Calculated properties

| Compound | System | Theory | Remark | log10(sr) at 300 °C, with sr the reactive sticking coefficient without blocking by the layer |
|---|---|---|---|---|
| elementary step (CH3)2NNH2* → CH3N(CH2)NH2* + H* on Br-covered Mo(110) with 5.3 preadsorbed Br atoms per nm² | slab cell with a surface area of 1.12 nm² | harmonic transition-state theory on r2SCAN+rVV10//rev-vdW-DF2 | the same calculation in rev-vdW-DF2 missed its lab check on clean surfaces' barriers; any barrier to entering the layer is left out; may be too fast, as any rise to the separated fragments isn't counted | 0.0 |
| the reaction Si3H8* → SiH3SiH2* + SiH3* on Co/Si-terminated CoSi(100) precovered with 3.4 CH2CHCH2 per nm² | 1.17 nm² cell | harmonic transition-state theory on RPBE//rev-vdW-DF2 | the barrier may be far too high, as the path may not begin at the reactant's lowest pose; the layer rearranges into a higher form than its reference, and a lower one may exist; a lower path, on which other bonds change too, may exist | -31.9 |
| CH3OH* → CH2OH* + H* step on an Rh(111) slab with 2.5 Me-amd per nm² already adsorbed | 1.57 nm² cell, Me-amd: N,N'-dimethylacetamidinate | harmonic transition-state theory on RPBE//rev-vdW-DF2 | any barrier to entering the layer is left out | -12.7 |
| (CH3)2NNH2(ads) → N(CH3)2(ads) + NH2(ads) on Ru(0001) at an acac precoverage of 2.5 nm⁻² | 1.59 nm² cell, acac: acetylacetonate | harmonic transition-state theory on optB88-vdW//rev-vdW-DF2 | the same calculation in rev-vdW-DF2 missed its lab check on clean surfaces' barriers; any barrier to entering the layer is left out; may be too fast, as any rise to the separated fragments isn't counted | 0.0 |
| decomposition of adsorbed WCl6 to adsorbed WCl5 and adsorbed Cl on silicon-terminated tetragonal WSi2(112) with 6.4 preadsorbed chlorine atoms per square nanometer | slab cell with a surface area of 1.24 nm² | harmonic transition-state theory on optB88-vdW//rev-vdW-DF2 | the same calculation in rev-vdW-DF2 missed its lab check on clean surfaces' barriers; the layer has a lower arrangement that the search missed; the barrier may be too high, as the path starts above the reactants' lowest state; the surface itself rearranges; the layer rearranges into a higher form than its reference, and a lower one may exist; may include a further rebuilding of the surface; any barrier to entering the layer is left out; may be too fast, as any rise to the separated fragments isn't counted | -0.2 |
| the reaction PtCl2(CO)2* → PtCl2(CO)* + CO* on Si-terminated PtSi(011) (axes b < a < c) precovered with 3.8 N(CH3)2 per nm² | 1.58 nm² cell | harmonic transition-state theory on optB88-vdW//rev-vdW-DF2 | the same calculation in rev-vdW-DF2 missed its lab check on clean surfaces' barriers; any barrier to entering the layer is left out; DFT didn't follow the whole path; may be too fast, as any rise to the separated fragments isn't counted | 0.0 |
| Si2H6* → 2 SiH3* on mixed Ni/Si-terminated NiSi(111) with 2.6 PF3/nm² preadsorbed | slab cell with a surface area of 1.16 nm² | harmonic transition-state theory on RPBE//rev-vdW-DF2 | the surface itself rearranges; the layer rearranges into a higher form than its reference, and a lower one may exist; any barrier to entering the layer is left out | -17.6 |
| dissociation of SiH2I2* into SiHI2* and H* on the Si-terminated C54 TiSi2(111) surface precovered with 15.4 F atoms/nm² | slab cell with a surface area of 1.36 nm² | harmonic transition-state theory on RPBE//rev-vdW-DF2 | the layer has a lower arrangement that the search missed; the surface itself rearranges; counts from the reactant's rearranged layer; the top may be too high, as its layer is in a higher form than the reactant's; may include a further rebuilding of the surface | -17.5 |
| the reaction SiHCl3* → SiCl3* + H* on Si-terminated NbSi2(10-12) precovered with 6.5 Br per nm² | 1.53 nm² cell | harmonic transition-state theory on optB88-vdW//rev-vdW-DF2 | the same calculation in rev-vdW-DF2 missed its lab check on clean surfaces' barriers; the barrier may be too high, as the path starts above the reactants' lowest state; the surface itself rearranges; the layer rearranges into a higher form than its reference, and a lower one may exist; may be too fast, as any rise to the separated fragments isn't counted | -13.1 |
| reaction IrCp(CO)2* → IrCp(CO)* + CO* on Ir(211) precovered with 7.7 CO per nm² | slab cell with a surface area of 1.82 nm² | harmonic transition-state theory on rev-vdW-DF2 | this method missed its lab check on clean surfaces' barriers; may be too fast, as any rise to the separated fragments isn't counted | 0.0 |
| H transfer to the surface (Si3H8* → SiH3SiHSiH3* + H*) on the Si-terminated (112) slab of tetragonal MoSi2 with a preadsorbed Br layer of 6.5 atoms nm⁻² | slab cell with a surface area of 1.24 nm² | harmonic transition-state theory on rev-vdW-DF2 | this method missed its lab check on clean surfaces' barriers; the layer has a lower arrangement that the search missed; the surface itself rearranges; the layer rearranges into a higher form than its reference, and a lower one may exist | -12.1 |
| the reaction RuCl2(CO)3* → RuCl2(CO)2* + CO* on Ru/Si-terminated CsCl-type RuSi(110) precovered with 6.2 CH3 per nm² | 0.97 nm² cell | harmonic transition-state theory on RPBE//rev-vdW-DF2 | the surface itself rearranges; the layer rearranges into a higher form than its reference, and a lower one may exist; may be too fast, as any rise to the separated fragments isn't counted | -28.7 |
| reaction AlH3(N(CH3)3)* → AlH3* + N(CH3)3* on Al-terminated Al3Ti(110) precovered with 10.0 Cl per nm² | slab cell with a surface area of 1.4 nm² | harmonic transition-state theory on RPBE//rev-vdW-DF2 | the layer has a lower arrangement that the search missed; the barrier may be too high, as the path starts above the reactants' lowest state; the saddle has no imaginary mode on a rigid slab; the surface itself rearranges; the layer rearranges into a higher form than its reference, and a lower one may exist; may include a further rebuilding of the surface; may be too fast, as any rise to the separated fragments isn't counted | -23.7 |
| elementary step Ta(CH3)3Cl2* → Ta(CH3)2Cl2* + CH3* over the Al termination of Al3Ta(110) in the presence of preadsorbed hydrogen (17.2 atoms/nm²) | slab cell with a surface area of 1.4 nm² | harmonic transition-state theory on optB88-vdW//rev-vdW-DF2 | the same calculation in rev-vdW-DF2 missed its lab check on clean surfaces' barriers; the surface itself rearranges; the layer rearranges into a higher form than its reference, and a lower one may exist; the search may have missed a lower arrangement of the layer; may include a further rebuilding of the surface; any barrier to entering the layer is left out; only an estimate, as no saddle converged; may be too fast, as any rise to the separated fragments isn't counted; DFT didn't follow the whole path | -8.6 |